r²SCAN+rVV10 gives a Zn₂BaO₃(110) slab [Immm] a surface energy σ of 1.1 J/m^2.

r²SCAN gives an In₂CuPd₅(112) slab [P4/mmm] a surface energy σ of 1.3 J/m^2.

r²SCAN gives an In₄Co₂Sc₃(123̄0) slab [P6̄] a surface energy σ of 1.3 J/m^2.

r²SCAN+rVV10 predicts that the (0001) surface of ScMgSbTe [P63mc] has a surface energy σ of 0.8 J/m^2.